* Bi2ZnPdO6 (R3): HSE06+SOC thermopower S (undoped, T = 900 K) -724 uV/K
* AmAsO4 (americium arsenate) (I4_1/a), at 600 K: r²SCAN force from third-order IFCs as % of that from second-order IFCs at classical thermal displacements 21, percent 4-phonon contribution to τ⁻¹ of heat-carrying phonons 6, percentage contribution of tunneling to thermal conductivity 9
* CaHfO3 (calcium hafnate) (P4mm): r²SCAN (remark: signs depend on the cell's orientation) r51^el -0.74 pm/V, r33^el -0.45 pm/V, r13^el -0.71 pm/V
* GaAl2Sb3 (Cc): r²SCAN refractive index for light polarized along the b axis 3.383, index of refraction (polarization at polar angle 58° from z, azimuth 180° from x) 3.383, index of refraction (polarization at polar angle 32° from z, azimuth 0° from x) 3.388